| Crystal | Symmetry | System | Theory | Remark | Result |
|---|---|---|---|---|---|
| CuNiIrS₄ | Imma | Nb incorporated on the Ir sublattice (NbIr), 1/4 substitution | HSEsol | doubtful: the cells may be in different spin or electronic states, so their differences needn't come from the stated change | electronic DOS in a window of about ±0.4 eV centered on the Fermi energy 0.227 states/eV per atom |
| Ag₉Ge₂O₈I | C2/m | N incorporated on the O sublattice (NO) (site 3 of 3), 1/16 substitution | GGA-PBEsol | - | electronic DOS in a window of about ±0.4 eV centered on the Fermi energy 0.322 states/eV per atom |
| Sc₆HfZrO₁₂ | Pm | - | rev-vdW-DF2 | - | electronic DOS in a window of about ±0.4 eV centered on the Fermi energy 0.144 states/eV per atom |
| AuCu2In4 | P-1 | - | DFT-LDA | - | electronic DOS in a window of about ±0.4 eV centered on the Fermi energy 0.362 states/eV per atom |
| VSiC₂ | P3m1 | neutral C vacancy (Vac(C)) (site 4 of 6), supercell of 48 atoms | r2SCAN-L | - | electronic DOS in a window of about ±0.4 eV centered on the Fermi energy 0.425 states/eV per atom |
| B2 CoGa | Pm-3m | Pd incorporated on the Co sublattice (PdCo), 1/16 substitution | GGA-PBEsol | - | electronic DOS in a window of about ±0.4 eV centered on the Fermi energy 0.601 states/eV per atom; spin polarisation in the vicinity of the Fermi level 10.03 %; total spin magnetic moment of the cell 2.499 μ_B; highest spin moment of any atom 0.207 μ_B |
| Ru₂Ir₃Zn | P4/mmm | Mn incorporated on the Ru sublattice (MnRu), 25% Mn doping | GGA-PBEsol | - | electronic DOS in a window of about ±0.4 eV centered on the Fermi energy 0.804 states/eV per atom; spin polarisation in the vicinity of the Fermi level 8.63 %; total spin magnetic moment of the cell 1.288 μ_B; highest spin moment of any atom 1.833 μ_B |
| WPt₉Cu₂ | P4/mmm | neutral Cu-on-Pt antisite (CuPt) (site 3 of 4), supercell of 48 atoms | GGA-PBEsol | - | electronic DOS in a window of about ±0.4 eV centered on the Fermi energy 0.898 states/eV per atom |